First-principles data

(10-10) 180° domain boundary of R3c LiTaO3, the X wall by r2SCAN+rVV10 → avg. Li bond length, mid-domain 2.144 angstrom, avg. Ta bond length, mid-domain 1.989 angstrom, Li mean bond length (domain wall) 2.165 angstrom, Ta mean bond length (domain wall) 1.983 angstrom, ⟨d(Li)⟩, saddle point of wall motion 2.150 angstrom, ⟨d(Ta)⟩, saddle point of wall motion 1.983 angstrom